Simulation summary

r2SCAN+U with the gap of HSE06, with independent particles run on Ruddlesden–Popper Sr3V2O7 in I4/mmm finished: k (film, λ = 193 nm) = 1.12, n_film(193 nm) = 2.09
r2SCAN run on Cu2HgSiSe2S2 in C2, monoclinic finished: density ρ = 5.77 g/cm^3, energy above the lowest-energy combination of other phases = 21 meV per atom, energy of cohesion = 3.41 eV per atom
r2SCAN+rVV10 run on TlHfTe2 in P-3m1 finished: magnetization M = 0.00 μB per atom
r2SCANh run on Li2Ti4O9 in P-3c1 finished: atomic volume = 10.0 Å³/atom
r2SCAN run on Mn-Sn compound Mn5Sn7 in I4mm, tetragonal, (3 0 1) surface finished: surface energy γ = 0.78 J/m2
r2SCAN+rVV10 run on indium telluride (In5Te3) in Cmcm, orthorhombic finished: ratio of the two largest principal plasma energies (smaller/larger) = 0.59, solar-weighted absorptance of a planar surface = 42 %, visible light transmission (VLT) at 10 nm film thickness = 13 %, LSPR quality factor −ε′/ε″ (λ = 633 nm) = 0.00, reflectance at 633 nm = 59 %, reflectance contrast between polarisations at 633 nm = 9 points
r2SCAN+U, with HSE06's ε∞ run on BaMn2O4 in P21/m finished: ε_s = 18.8
r2SCAN+D4 run on cubic MoF6 finished: E_f = -2.66 eV per atom
phonons alone in r2SCAN, at 300 K run on scandium titanium nitride (ScTi2N3) in Immm, orthorhombic finished: electron MFP at 300 K (r²SCAN, incl. SOC correction if any) = 5.0 nm, intrinsic (phonon-limited) resistivity ρ at 300 K = 18.81 μΩ cm
Boltzmann equation in PET-MAD, on a structure that the potential relaxed and DFT didn't run on AgZn2InPo4 in I-42m, tetragonal, temperature: 300 (remark: without scattering by electrons) finished: MLIP-BTE κ_l ∥ b at 300 K = 4.24 W m⁻¹ K⁻¹, lattice contribution to the c-axis thermal conductivity at 300 K from Boltzmann transport theory with a machine learning potential (MLP) = 3.97 W m⁻¹ K⁻¹
r2SCAN run on ZnIn2SeS3(0 0 1) surface in P2/m, monoclinic finished: ionization energy = 6.54 eV
r2SCAN run on K-Ag-In compound K2Ag5In4 in Fmmm, orthorhombic finished: width of the hyperbolic energy window = 0.00 eV, metric chroma (C*) = 0.0, CIELAB lightness = 83, redness (a*) = 0.00, b* value = 0.0, lowest plasma energy E_p over electric-field directions = 3.65 eV
r2SCAN run on Mn-Fe-Rh compound Mn6FeRh in P4/mmm, tetragonal, (2 1 0) surface finished: surface energy γ = 2.16 J/m2
r2SCAN+D4 run on NbO2I in Pnma, orthorhombic finished: bulk modulus B = 40 GPa
r2SCAN run on cadmium aluminum bismuth telluride (CdAlBiTe) in R3m, rhombohedral finished: κ_L along the highest-κ direction at 300 K (r2SCAN, BTE) = 7.09 W m⁻¹ K⁻¹
HSE06 run on hafnium silver nitride (Hf2AgN) in P63/mmc, hexagonal, temperature: 300 (remark: without scattering by electrons; metallic, and in good metals electrons carry most of the heat; the lattice part leaves out scattering by electrons, so may be too high) finished: phonon thermal conductivity in the direction of highest conductivity at 300 K from HSE06 Boltzmann transport calculations = 9.91 W m⁻¹ K⁻¹, κ_L,avg (300 K, isotopically pure, BTE, HSE06) = 8.05 W m⁻¹ K⁻¹, κ_lat (a axis, 300 K, HSE06 BTE) = 9.91 W m⁻¹ K⁻¹, HSE06 phonon thermal conductivity in the b direction at 300 K from Boltzmann transport theory = 9.91 W m⁻¹ K⁻¹, κ_L along c at 300 K (HSE06, phonon BTE) = 3.90 W m⁻¹ K⁻¹